DFT results

[PBEsol on rescaled r²SCAN geometries] Au (Fm-3m), cleavage fracture on a (111) plane decorated with Ni_Au substitutional defects, 3.39 Ni per nm² or 1 per 4 primitive cells of the plane, neutral cell, cut between atomic planes 2.38 Å apart (remark: the same calculation in r2SCAN missed its lab check; may be of another magnetic state): segregation energy per Ni atom from the bulk to the relaxed fracture surface (negative for an embrittler) = 0.49 eV, change in relaxed work of separation ΔW_sep/W_sep,0 relative to the pure crystal = 13.6 %